formula  space group  case  theory  remark  result
ZnHgMg2Te4  Cm  -  GW (G0W0@HSE06)  -  calculated minimum direct band gap 2.226 eV
Ga3AlTe3Se  Cm  +0.5% biaxial strain in the (001) plane  HSE06+D3  -  calculated minimum direct band gap 1.403 eV; energy relative to the unstrained structure 0.434 meV atom⁻¹; mean in-plane stress σ_∥ (positive = tensile) 0.504 GPa
Zr6Co4AgAu  I4/mmm  -  r2SCAN-L  -  calculated bandgap energy 0.00 eV
PtCo4Mn3  P-4m2  +4.5% shear strain between [100] and [001]  DFT (PBEsol)  doubtful  density of states within about 0.2 eV of the Fermi energy 1.095 states/eV per atom; near-E_F spin polarization -40.99 %; energy relative to the unstrained structure 15.10 meV atom⁻¹; shear component of the stress tensor 7.837 GPa
Ni5PtPdCo2  P-1  P-1 order with 0% unlike pairs  HSEsol  -  calculated bandgap energy 0.00 eV
GaSnBi  I4mm  -  PET-OMAD-S (machine-learned potential)  -  elastic stiffness constant C44 11.47 GPa; Hill-averaged Poisson ratio 0.436; longitudinal wave speed c_L in a polycrystal 2.688 km/s; polycrystalline shear wave velocity 0.904 km/s; Debye temperature from elastic wave velocities 104.8 K
NiAs-type BaO  -  at 12 GPa  r2SCAN meta-GGA  doubtful: two programs disagree under PBEsol  hole eff. mass (directional harmonic avg.) 1.044 m₀
ZrSeTe  P2/m  -  PET-MAD-S 1.6 (machine-learned potential)  doubtful: it includes the strain energy of another functional's geometry  total energy with respect to the C2/m-ordered phase 4.791 meV atom⁻¹